Calculated properties

DFT (PBEsol) run on TiVC [I-4m2], (100) surface, 4.1 Å film finished: E_vac − E_CBM = 3.75 eV
HSE06 hybrid DFT run on monoclinic RbHgBr₃(0 0 1) slab [C2/m, #12], 10.2 Å film finished: E_vac − E_CBM = 3.45 eV
DFT (PBEsol) run on orthorhombic ordered Ga₀.₂Al₀.₈P₀.₈As₀.₂(1 0 0) slab [Imm2, #44], 7.8 Å film finished: E_vac − E_CBM = 4.36 eV
optPBE-vdW run on tetragonal Pb₃Sn₂SSe₄(1 0 0) slab [I4/mmm, #139], 4.2 Å film finished: E_vac − E_CBM = 3.60 eV
r2SCAN+D3(BJ)-ATM run on Cu2SiS3 [Fdd2], (010) surface, 11.0 Å film (remark: doubtful: the result may owe much to the strain of another method's geometry) finished: E_vac − E_CBM = 4.09 eV
HSE06 hybrid DFT run on WVO4 [P-421m], (001) surface, 11.1 Å film (remark: doubtful) finished: E_vac − E_CBM = 5.08 eV
optPBE-vdW run on FrPbBi [Imm2], (010) surface, 7.2 Å film finished: E_vac − E_CBM = 2.84 eV
rVV10 run on orthorhombic ordered HfS₀.₅Se₁.₅ [Pmn2₁, #31], 2D sheet, 2 layers (remark: doubtful) finished: E_vac − E_CBM = 5.13 eV
DFT-LDA run on Ba2AgSbO6 [I4/m], (100) surface, 11.2 Å film finished: E_vac − E_CBM = 5.65 eV
EV93 run on monoclinic In₂B₂As₃Sb(0 1 0) slab [Cm, #8], 9.3 Å film finished: E_vac − E_CBM = 3.88 eV
HSE06 hybrid DFT run on monoclinic CsTaSBr₄(1 0 0) slab [C2, #5], 11.3 Å film finished: E_vac − E_CBM = 4.25 eV
DFT-LDA run on TaMoReSe6 [Cm], sheet, 3 layers (remark: doubtful) finished: E_vac − E_CBM = 4.37 eV
DFT (PBEsol) run on CsHSe, film with its surfaces parallel to the (100) planes, about 10 Å thick (on the ordered crystal's own axes), with Na for the outermost Cs finished: E_vac − E_CBM = 2.46 eV
r2SCAN meta-GGA run on monoclinic YInSe₃(0 1 0) slab [P2₁/m, #11], 6.2 Å film finished: E_vac − E_CBM = 3.45 eV
r2SCAN meta-GGA run on monoclinic BaYCuSe₃(0 1 0) slab [P2₁/m, #11], 4.1 Å film finished: E_vac − E_CBM = 2.64 eV
DFT-LDA run on monoclinic LaSe₂(0 0 1) slab [P2₁/c, #14], 12.6 Å film finished: E_vac − E_CBM = 3.90 eV
DFT (PBEsol) run on orthorhombic InAl₂AsSb₂(0 1 0) slab [Imm2, #44], 19.4 Å film finished: E_vac − E_CBM = 4.29 eV
r2SCAN meta-GGA run on trigonal ordered Cd₀.₂₅Hg₀.₅Zn₀.₂₅S(112̄0) slab [P3m1, #156], 8.1 Å film finished: E_vac − E_CBM = 4.42 eV
HSE06 hybrid DFT run on BeHgS2 [Pmn21], (100) surface, 7.4 Å film finished: E_vac − E_CBM = 3.75 eV
HSE06 hybrid DFT run on monoclinic V₂CdCl₆ [C2/m, #12], 2D sheet, 2 layers (remark: not the ground state) finished: E_vac − E_CBM = 2.98 eV
DFT-LDA run on Sb₃AsS₆, Se incorporated on the S sublattice (site 4 of 6) in a sheet, 1 in 18 (remark: doubtful) finished: E_vac − E_CBM = 4.65 eV
DFT (PBEsol) run on SrYAgSSe2 [Cmcm], (110) surface, 3.9 Å film finished: E_vac − E_CBM = 3.60 eV
DFT (PBEsol) run on KMnSbI6 [P312], (11-20) surface, 7.6 Å film finished: E_vac − E_CBM = 4.10 eV
HSE06 hybrid DFT run on BaSrZn2Sn2 [P-3m1], (11-20) surface, 9.2 Å film (remark: doubtful: the cells may differ in a second way, such as a distortion that only some of them made, so their differences needn't come from the stated change) finished: E_vac − E_CBM = 3.00 eV
r2SCAN+rVV10 run on trigonal Ca₂CdI₆ [P3̄1m, #162], 2D sheet, 1 layer finished: E_vac − E_CBM = 3.58 eV
DFT (PBEsol) run on InAsS₃, neutral S vacancy (next to 1 As and 2 In) in a sheet, 20-atom cell (remark: doubtful) finished: E_vac − E_CBM = 4.63 eV
HSE12 run on Rb2Se5 [C2/m], (010) surface, 21.2 Å film finished: E_vac − E_CBM = 2.97 eV
vdW-DF-cx run on tetragonal Tl₂MnSiSe₄(1 0 0) slab [I4̄2m, #121], 7.9 Å film (remark: not the ground state) finished: E_vac − E_CBM = 4.89 eV
rVV10 run on Bi5SbS4Te5 [Cm], sheet, 1 layer finished: E_vac − E_CBM = 4.95 eV
vdW-DF-cx run on monoclinic TlCl₂Br [Cm, #8], 2D sheet, 1 layer (remark: doubtful) finished: E_vac − E_CBM = 5.25 eV
rVV10 run on monoclinic CrAlSe₃ [P2₁/m, #11], 2D sheet, 2 layers finished: E_vac − E_CBM = 4.82 eV
r2SCAN meta-GGA run on rhombohedral NaLuO₂(112̄0) slab [R3̄m, #166], 9.9 Å film finished: E_vac − E_CBM = 1.47 eV